Calculated properties

Zr2Ni2In (Cmmm) by r2SCAN -> intraband plasma frequency 4.33 eV, v$_{F}$,rms 4.47 ×10⁵ m/s, bulk resistivity × electron mean free path 12.5 ×10⁻¹⁶ Ω m², minimum plasma frequency 2.98 eV, ω$_{p}$,max 5.52 eV, resistivity scaling figure of merit ρλ for the best axis 8.01 ×10⁻¹⁶ Ω m²
Cr$_{4}$CoAgSe$_{8}$ (F$\bar{4}$3m) by r2SCAN -> intraband plasma frequency 2.00 eV, v$_{F}$,rms 2.70 ×10⁵ m/s, bulk resistivity × electron mean free path 36.7 ×10⁻¹⁶ Ω m², current spin polarisation P -15 %